First-principles data

Task: estimate the DFT (r2SCAN) result for Co8Ga (I4/mmm, no. 139).
Answer: calculated electronic band gap 0.0 eV